Simulation summary

Q: What does hybrid DFT (HSE06) give for a Ga vacancy near the interface of Al2SiO5 on GaN(0001) (0.8 Å into the GaN from interface 1, the Ga face, (0001), of GaN against Al2SiO5, at a site bonded to 3 N + 1 O) (remark: one site in one model; a metastable level; the defect moves or rebonds away from this site; includes a wider rearrangement of the stack; not converged with the cell's size; this method missed its lab check)?
A: The +3/+2 CTL relative to the GaN VBM is 1.49 eV, the (+3/+2) charge transition level below the CBM of GaN is 1.73 eV, the thermodynamic transition level ε(+3/+2) relative to the valence band maximum of amorphous Al₂SiO₅ is 2.27 eV, the depth of the (+3/+2) defect level below the conduction band edge of amorphous Al₂SiO₅ is 3.45 eV, the +2/+1 CTL relative to the GaN VBM is 1.23 eV and the (+2/+1) charge transition level below the CBM of GaN is 1.98 eV.

Q: What does r2SCAN ΔSCF on r2SCAN+rVV10 geometries give for a C atom (bonded to O and 2 C, and to Mo of the surface; C-O 1.42 Å, C-C 1.47 to 1.51 Å, C-surface Mo 2.36 Å; one of 2 alike) of intact adsorbed Ru(acac)3 on bare Mo(110) (coverage 0.65 per nm²) (remark: not checked against measurements; partly dissociated, with a bond stretched by over 18%; at best metastable, as a reacted form is lower)?
A: The EB(C 1s) + Φ(adsorbate-free surface) − EB(C 1s of C bonded to 4 H in gas-phase CH₄) is -0.78 eV, the initial-state C 1s binding energy shift (vs. C bound to 4 H in gaseous CH₄, work function of the adsorbate-free surface added) is 3.71 eV and the final-state (FS) term of the C 1s CLS (ref. C bound to 4 H in CH₄ gas, adsorbate-free surface WF added) is -4.49 eV.

Task: estimate the LAK on r2SCAN geometries result for a Zn atom (bonded to 4 O; 3.92 Å from the defect) at an O vacancy with one H 3.2 Å away (charge -1; as H on metal; the missing O was bonded to 1 In, 1 Ga and 1 Zn; the metals nearest to the vacant site are In at 1.7 Å, In at 2.0 Å, In at 2.3 Å, Zn at 2.3 Å and Zn at 3.7 Å) in amorphous In-Ga-Zn oxide (In:Ga:Zn = 5:1:6) (remark: such values missed their lab check; a learned potential made the glass; the structure isn't a minimum in HSE06; metals trap two of the electrons, and in HSE06 such forms are almost never as stable as charge +1).
Answer: ⁶⁷Zn quadrupole coupling constant (C_Q) -18.7 MHz

Task: estimate the transition-state theory on HSE06-D3(BJ)//r2SCAN+rVV10 result for the reaction O-H* + O-Mn(C5H5)* → (O)2Mn* + CpH (later ligand exchange; following O-H* + MnCp2 → O-Mn(C5H5)* + CpH; the grafted Mn is bonded to one O and one OH of the surface) on amorphous SiO₂ with 4.1×10¹⁴ OH/cm² (A = 1.45 nm² per surface cell) (remark: r2SCAN+rVV10 missed its lab check on barriers; one patch of a glass that a learned potential made; the products lie above the transition state).
Answer: log10(k/s⁻¹) at 100 °C 5.0, log10(k/s⁻¹) at 200 °C 6.6, log10(k/s⁻¹) at 300 °C 7.7 and log10(k/s⁻¹) at 400 °C 8.4

Task: estimate the DFT (r2SCAN) result for a substitutional Mg impurity at the Ga site neighboring a substitutional S impurity at the N site in wurtzite GaN (P6₃mc, No. 186) (lowest-energy configuration for each charge state) (remark: not checked against measurements).
Answer: lowest principal value of the force dipole tensor at defect charge q = 0 (positive when it dilates the crystal) 14.7 eV, P2 (q = 0), elastic dipole tensor eigenvalue with P1 ≤ P2 ≤ P3 (positive for expansion) 19.0 eV and maximum eigenvalue of the elastic dipole tensor Pij for q = 0 (positive = expansive) 19.0 eV

Q: What does DFT (r2SCAN) give for interstitial O neighboring interstitial O in ordered Hf₀.₅Zr₀.₅O₂ (Pc, No. 7) (polar orthorhombic phase, Hf and Zr in alternate (001) planes, charge 0, at a 3-fold site of O, C1 symmetry, local vibrational mode: the highest of 2, mainly a stretch of O-O) (remark: its lab check passed, but had no case like this; the structure may be metastable in r2SCAN)?
A: The ¹⁶O → ¹⁸O isotope shift of the harmonic frequency (both defect O atoms substituted) is -21.4 cm⁻¹ and the harmonic ¹⁶O → ¹⁸O isotope shift for an O atom 1.45 Å from the defect O atom is -29.6 cm⁻¹.

Q: What does r2SCAN+rVV10 give for the band of the bend of CH bonded to two C and Ir (mixed with the C-C stretch of CH bonded to two C and Ir; the 3rd highest in wavenumber of 6 such; 2 modes per cell) at the reacting site after the step RuCp2 → Ru(C5H5)* + C5H5* on iridium(111) carrying a quarter monolayer of oxygen in fcc hollows, (2×2) (in-plane cell area of 1.0 nm²) (remark: such values missed their lab check in r2SCAN+rVV10; the product may have lower forms)?
A: The intensity-weighted harmonic frequency ΣI_iω_i/ΣI_i is 1264 cm⁻¹ and the harmonic wavenumber after deuteration (H → D) is 1069 cm⁻¹.

Task: estimate the hybrid DFT (HSE06) result for a substitutional Mn impurity at the Ti site in tetragonal BaTiO₃ (P4mm, No. 99) (remark: the perfect host is probably unstable at 0 K).
Answer: r_min(Mn–O), charge state q = -2 2.13 Å, off-center distance of the Mn dopant, charge state -2 0.06 Å, r_min(Mn–O), charge state q = -3 2.12 Å and off-center distance of the Mn dopant, charge state -3 0.06 Å

Task: estimate the DFT (r2SCAN) result for Sr-doped wurtzite Zn₀.₆₇Mg₀.₃₃O with Sr on 16.7% of cation sites (zero stress, single Zn₂₄Mg₁₆Sr₈O₄₈ SQS, monodomain state) (remark: not checked against measurements).
Answer: stiffness coefficient C11 155 GPa, stiffness coefficient C12 96 GPa, stiffness coefficient C13 89 GPa, stiffness coefficient C33 158 GPa and stiffness coefficient C44 34 GPa

Task: estimate the PBE0-D3(BJ)/SMD//B3LYP-D4 result for the aqueous cleavage of the Si-O bond of Si(OH)3-OPO(OH)2 (a cluster model of phosphosilicate glass) by HO2⁻ (keeping its O-O bond) (3 additional explicit water molecules, 1 M etchant, associative mechanism) (remark: this method missed its lab check).
Answer: largest free energy barrier at 25 °C measured from the reactants or any preceding minimum 65.5 kJ/mol and log₁₀(k_TST/s⁻¹) per bond (25 °C, [etchant] = 1 M) 1.3

Task: estimate the PBEsol on rescaled r2SCAN geometries result for N trapped at a vacancy of Ti in Ti5Si3 (P63/mcm) (the lowest of the inequivalent Ti sites, N next to 5 Ti) (remark: not checked against measurements; includes the vacancy's move to another kind of site; a site further from the vacancy may bind it more).
Answer: binding energy Eb between the vacancy and the N interstitial (zero-point vibrations omitted, positive if binding is favourable) -1.16 eV and zero-point-corrected vacancy binding energy E_bind of interstitial N (ZPE from r2SCAN, positive when binding is favorable) -1.16 eV

Task: estimate the LAK on r2SCAN geometries result for an O atom (bonded to 2 In and 2 Ga; 2.75 Å from the defect) at an O vacancy holding one H (charge +1; as H on metal; the missing O was bonded to 2 In and 1 Ga; nearest metals Ga at 1.7 Å, In at 2.4 Å, In at 2.6 Å, In at 3.3 Å and In at 3.6 Å) in amorphous In-Ga-Zn-O (In:Ga:Zn = 4:1:1) (remark: such values missed their lab check; a learned potential made the glass).
Answer: electric quadrupole coupling constant C_Q of the O-17 nucleus -1.09 MHz

Task: estimate the DFT (r2SCAN) result for an O atom (bonded to 2 Ga and 1 Zn; 2.97 Å from the defect) at interstitial H (charge -1; as H on metal; nearest metals Ga at 1.6 Å, Zn at 2.2 Å, Zn at 2.8 Å, Ga at 2.9 Å and Ga at 3.0 Å) in a-GaZnO (Ga:Zn = 5:1) (remark: such values missed their lab check; a learned potential made the glass; usually not the lowest form at this charge).
Answer: electric quadrupole coupling constant C_Q of the O-17 nucleus 5.60 MHz and asymmetry parameter of the nuclear quadrupole interaction 0.47

Task: estimate the ωB97M-V//ωB97X-D3(BJ) result for the gas-phase protolysis Pt(CH3)2(cod) + PH3 → Pt(CH3)(PH2)(cod) + CH4 (cod: 1,5-cyclooctadiene) (remark: this method missed its lab check on activation energies).
Answer: relative enthalpy ΔH of the singlet TS in step 1 of 2 at 298 K (separated reactants as zero) 89.5 kJ/mol

Q: What does binary-encounter-Bethe (BEB) theory on G0W0 levels//ωB97X-D3(BJ) give for gaseous Hdmpd (name: 2,4-dimethyl-1,3-pentadiene) (remark: not checked against measurements)?
A: The total electron impact ionisation cross-section at 70 eV is 19.2 Å², the total electron impact ionisation cross-section at 100 eV is 18.6 Å², the total electron impact ionisation cross-section at 200 eV is 14.5 Å², the total electron impact ionisation cross-section at 500 eV is 8.43 Å² and the total electron impact ionisation cross-section at 1000 eV is 5.09 Å².

Task: estimate the r2SCAN + Kubo-Greenwood on PBEsol geometries result for randomly placed I atoms on Ru sites in Ru (P63/mmc) (6.2 per 100 lattice sites, atoms at rest, averaged over directions).
Answer: residual resistivity ρ0 57.5 uOhm cm and residual resistivity per unit defect concentration 9.2 μΩ cm per % of sites

Q: What does DD-PBE0 on HSE06 geometries give for a substitutional F impurity at the O site neighboring a substitutional Zr impurity at the Hf site in monoclinic HfO₂ (P2₁/c, No. 14) (charge 0, spin 1/2, on the O site with 3 Hf at a mean 2.08 Å, about C1 symmetry, nucleus: Zr with 6 O at 2.13 to 2.27 Å and 1 F at 2.22 Å, part of the defect and with the most spin) (remark: not checked against measurements; the sign means little, as η is near 1)?
A: The quadrupolar coupling constant of ⁹¹Zr is -35.3 MHz.

Task: estimate the transition-state theory on HSE06-D3(BJ)//r2SCAN+rVV10 with a ωB97M-V cluster correction result for the reaction GeH3SiH3(g) → GeH3* + SiH3* (dissociative adsorption) at two bonded surface atoms (bare Ge and bare Ge) on otherwise H-covered Ge(110) (1.36 nm² cell) (remark: r2SCAN+rVV10 missed its lab check on barriers; a lower path may exist).
Answer: log10 of the rate in s⁻¹ per unoccupied site for gas-phase reactant at 1 Torr crossing the barrier at 300 °C -0.6, log10 of the rate in s⁻¹ per unoccupied site for gas-phase reactant at 1 Torr crossing the barrier at 400 °C -0.3, log10 of the rate in s⁻¹ per unoccupied site for gas-phase reactant at 1 Torr crossing the barrier at 500 °C -0.1, log₁₀ of the first-order rate constant for reaction from the adsorbed state, in s⁻¹, at 300 °C 6.1, log₁₀ of the first-order rate constant for reaction from the adsorbed state, in s⁻¹, at 400 °C 6.9 and log₁₀ of the first-order rate constant for reaction from the adsorbed state, in s⁻¹, at 500 °C 7.6

Task: estimate the r2SCAN-D4//ωB97X-D3(BJ) result for the gas-phase ion-pair formation e⁻ + Ni(NMe2) → Ni⁻ + NMe2⁺ (rearranged) + e⁻ (remark: not checked against measurements; the double hybrid and the other functionals disagree).
Answer: reaction threshold energy from thermochemistry at 0 K 7.36 eV

Q: What does rev-vdW-DF2 give for a bilayer of GaSe-type Ga2SSe (S-Ga-Ga-Se from the bottom) on GaS in AbbA CbbC stacking (site letters run upward, cations lowercase and anions uppercase, layers constrained to equal in-plane lattice constants) (remark: not checked against measurements; sensitive to the choice of valence shells)?
A: The energy referenced to the AbbA BaaB stacking configuration is -2.19 meV per unit cell and the van der Waals gap (distance between facing atomic planes) is 3.081 Å.

Task: estimate the DFT-PBEsol result for Ca-doped wurtzite Zn₀.₆₇Mg₀.₃₃O with Ca on 16.7% of cation sites (0 GPa, Zn₂₄Mg₁₆Ca₈O₄₈ quasirandom supercell, single configuration) (remark: the same calculation in HSE06 missed its lab check).
Answer: calculated band gap Eg (counting any defect levels) 1.90 eV

Task: estimate the PBEsol ΔSCF on r2SCAN+rVV10 geometries result for a C atom (in CHF2; bonded to H and 2 F, and to O of the surface) of reacted CF2 (turned into CHF2 (with H from the slab, on O)) on TiN(111), with a full layer of O in the places of the next N, and H on one O in three (coverage 1.08 per nm²) (remark: its lab check passed, but had no case like this; an idealized termination; other products may be lower).
Answer: C 1s BE (vs. EF, one-point calibration to experiment) 291.16 eV

Task: estimate the HSE06 on r2SCAN geometries result for InGaZnO₄ (R3m) containing 1.4×10²¹ cm⁻³ of S_O defects (2.78% of O sites) (Ga–Zn layer-segregated crystal, periodically repeated neutral dopant, mirror-only (m) site next to 1 Ga and 3 Zn, fixed undoped r2SCAN cell, no spin–orbit coupling) (remark: not checked against measurements; another form is close in energy, and other methods may prefer it; the valence band edge is ill-defined).
Answer: calculated mean in-gap impurity-band position ⟨EIB⟩ − E_VBM 0.30 eV, calculated in-gap impurity band minimum (energy above the VBM) 0.17 eV, calculated highest energy of the in-gap dopant band relative to the VB edge 0.47 eV, filling fraction of the dopant-induced band in the gap 100 %, fraction of the in-gap impurity band localized on S 31 % and percentage of the dopant-induced band in the gap residing on the atoms next to sulfur 16 %

Q: What does TASK on r2SCAN geometries give for cubic SrTiO₃ (Pm-3m) doped with Si on 12.5% of the Ti sites (2.1×10²¹ cm⁻³) (neutral dopants in a periodic supercell, undoped r2SCAN lattice parameters, without SOC) (remark: not checked against measurements)?
A: The Ω_cell × rms electron–dopant matrix element Mkk′ for k and k′ 0.80 Å⁻¹ apart at 0.09 eV from the band edge is 60 eV Å³.

Task: estimate the DFT (r2SCAN) result for a Ga atom (bonded to 4 O at 1.83 to 1.93 Å) in amorphous In-Ga-Zn oxide (In:Ga:Zn = 1:3:6) (defect-free, quenched sample 6) (remark: such values missed their lab check; a learned potential made the glass).
Answer: nuclear quadrupole coupling constant C_Q of ⁷¹Ga 14.1 MHz and asymmetry parameter of the nuclear quadrupole interaction 0.63

Q: What does PBEsol on HSE06 geometries give for a substitutional La impurity at the Zr site neighboring a substitutional Ta impurity at the Zr site in monoclinic ZrO₂ (P2₁/c, No. 14) (charge -1, spin 1/2, about C1 symmetry, nucleus: La with 7 O at 2.27 to 2.46 Å, part of the defect, 3.38 Å from the atom with the most spin) (remark: hardly checked against measurements for such a metal; the isotropic part lacks core polarization)?
A: The A_iso(¹³⁹La) is -0.84 MHz and the axial component T of the ¹³⁹La A-tensor (A∥ = a_iso + 2T) is 0.65 MHz.

Q: What does r2SCAN-D4//rev-vdW-DF2 give for solid Fe(C8H12ISi)2 (C8H12ISi has SMILES C[Si](C)(C)[c-]1ccc(I)c1) (molecular solid crystallizing in P21/c, primitive cell containing 4 formula units) (remark: the same calculation in rev-vdW-DF2 missed its lab check on differences between like compounds)?
A: The ΔE_sub (static, no vibrations) is 108.9 kJ/mol, the enthalpy of sublimation at 298 K, estimated as the static sublimation energy minus 2RT is 104.0 kJ/mol and the D4 contribution to ΔE_sub (static) is 78.1 kJ/mol.

Task: estimate the G0W0@ωB97X-D3(BJ)//ωB97X-D3(BJ) result for gaseous Sn(OH)(OiPr) (name: hydroxo(isopropoxo)tin) (remark: not checked against measurements).
Answer: binding energy of occupied level 14 counted down from the HOMO, degenerate levels counted once 19.2 eV, binding energy of occupied level 15 counted down from the HOMO, degenerate levels counted once 22.5 eV, binding energy of occupied level 16 counted down from the HOMO, degenerate levels counted once 24.4 eV and binding energy of occupied level 17 counted down from the HOMO, degenerate levels counted once 29.8 eV

Q: What does DFT (r2SCAN) give for a substitutional W impurity at the Si site in Si₂CN₄ (Aea2, No. 41) (remark: this charge state isn't settled)?
A: The r_min(W–N), charge state q = -1 is 1.96 Å and the off-center distance of the W dopant, charge state -1 is 0.33 Å.

Q: What does HSE06//r2SCAN+rVV10 give for a single Ge adatom on 1L-WSe₂ (remark: the same calculation in r2SCAN+rVV10 missed its lab check on barriers)?
A: The Ed (hopping, easiest direction) is 0.373 eV.

Task: estimate the DFT (r2SCAN) result for an O atom (bonded to 1 In, 2 Ga and 1 Zn; 2.39 Å from the defect) at an O vacancy with one H 2.8 Å away (charge -1; as H on metal; the missing O was bonded to 2 In, 1 Ga and 1 Zn; the metals nearest to the vacant site are In at 1.5 Å, In at 2.1 Å, Zn at 2.2 Å, Ga at 2.2 Å and Ga at 3.4 Å) in amorphous In-Ga-Zn-O (In:Ga:Zn = 3:1:2) (remark: not checked against measurements; a learned potential made the glass; metals trap two of the electrons, and in HSE06 such forms are almost never as stable as charge +1; without the cell's charged background, about 0.2 eV higher per unit of positive charge; with the core hole its sign may differ).
Answer: O 1s BE shift (initial state only) vs. mean O BE of the defect-free film 0.81 eV and initial-state O 1s core-level binding energy shift relative to the same atom in the defect-free structure -0.23 eV

Task: estimate the r2SCAN+rVV10//rev-vdW-DF2 result for solid Ga2(NEt2)2(tBu)2Cl2 (molecular crystal, space group P1̄, Z = 1 in the primitive cell) (remark: the same calculation in rev-vdW-DF2 missed its lab check on differences between like compounds; melting and decomposition are ignored; a very soft mode may overstate the entropy and pressure).
Answer: log₁₀[p_vap(150 °C)/Pa] 0.0